formula, space group, functional, result
Ca2PaP3, C2/m, r²SCAN, valence-band separation E_v1 − E_v2 0.00 eV
Rb2PbHgO4, C2, HSE, computed band gap E_g 2.39 eV
Zr2TiNiPd3As4, Pm, r²SCAN, main component V_zz of the EFG tensor at Ti -1.06 ×10²¹ V/m²; η_Q(Ti) 0.58; unsigned quadrupole coupling constant (QCC) of Ti 6.33 MHz; position of the highest-frequency peak in the titanium NQR spectrum 1.31 MHz; main component V_zz of the EFG tensor at Ni 1.06 ×10²¹ V/m²; η_Q(Ni) 0.27
Ra2YPuO6, Fm-3m, r²SCAN+U, 2p orbital population per O atom (occupied states) 4.9; normalized first moment of the occupied O 2p projected density of states about the VBM -1.98 eV
CdHfGeO5, C2/c, r²SCAN, average Bader charge of Cd 1.39 e; average Bader charge of Hf 2.77 e; average Bader charge of Ge 2.47 e; average Bader charge of O -1.33 e
FePt3Al, C2/c, r²SCAN, average atomic basin volume of iron from Bader analysis 9.7 Å³; average atomic basin volume of platinum from Bader analysis 19.2 Å³; average atomic basin volume of aluminum from Bader analysis 5.0 Å³
BaSrCu2Ge2, P-3m1, r²SCAN, C_abs/V of a small sphere in water (400–700 nm) 35 μm²/μm³; C_abs/V of a small sphere in water (700–1350 nm) 4.5 μm²/μm³
TlPb2YBr8, P2/m, r²SCAN+rVV10, m_e* along b 0.38 m_0; electron effective mass at 3° from the normal to the ab plane 1.4 m_0; effective mass of electrons at an angle of 3° to the crystallographic a axis 5.6 m_0
C30H28Cu2N6O12, P-1, r²SCAN+rVV10, ΔE_f -0.36 eV per atom
Hf2Cd, I4/mmm, r²SCAN, electronic DOS at the Fermi energy 0.54 per eV per atom
KSmP2S7, P21/c, r²SCAN, C44 15.3 GPa; C55 12.7 GPa; C66 6.7 GPa; C15 -1.3 GPa; C25 2.0 GPa; C35 -0.1 GPa
LaMgCuAu, F-43m, r²SCAN, C_abs/V of a small sphere in water (400–700 nm) 26 μm²/μm³; C_abs/V of a small sphere in water (700–1350 nm) 5.6 μm²/μm³
Sc3Rh4In, R-3m, r²SCAN, C11 246 GPa; C12 112 GPa; C13 114 GPa; C33 242 GPa; C44 74.5 GPa; C14 3.3 GPa
Hf2NbRu5B2, P4/mbm, r²SCAN, reflectance at 450 nm 56 %; reflectance at 550 nm 56 %; reflectance at 633 nm 56 %; reflectance at 650 nm 56 %
SrNiAl4, Pmma, r²SCAN, 3d orbital population per Ni atom (occupied states) 8.9; mean energy of the filled nickel 3d states measured from the Fermi level -2.93 eV; 3p orbital population per Al atom (occupied states) 2.4; mean energy of the filled aluminum 3p states measured from the Fermi level -3.56 eV
Sr12Ga6Sn, Im-3, r²SCAN, net spin moment with SOC 5.57 μB per formula unit